formula  symmetry  system  functional  result
Zr₅Ni₃  P4/mmm  -  SevenNet-0 (machine-learned potential)  lowest optical phonon frequency at Γ (imaginary shown as negative) 38.59 cm⁻¹
tetragonal YOF  -  -  PET-OMat-S (machine-learned potential)  lowest optical phonon frequency at Γ (imaginary shown as negative) 113.0 cm⁻¹
Ba₄Ta₂O₉  P6₃/m  -1.2% [11̄00] uniaxial strain  GGA-PBEsol  lowest optical phonon frequency at Γ (imaginary shown as negative) 37.18 cm⁻¹; orientationally averaged electronic relative permittivity εr,∞ 3.946; long-wavelength refractive index n∞ averaged over polarisation directions 1.987
CH3N3O2Se  P-1  -  rVV10  lowest optical phonon frequency at Γ (imaginary shown as negative) 51.22 cm⁻¹